First-principles data

LaYO3 (P3m1), -3.6% biaxial strain in the (11-20) plane; CHGNet 0.3.0+D3(BJ) (machine-learned potential); atomic volume: 15 Å³ per atom
anatase-type ZrO₂; rev-vdW-DF2 (remark: without LO-TO splitting); ω_max(Γ): 611 cm-1; vs measured: ZrO2 (monoclinic, P21/c): highest zone-centre phonon 757 cm⁻¹ (highest Raman-active mode, Raman spectroscopy)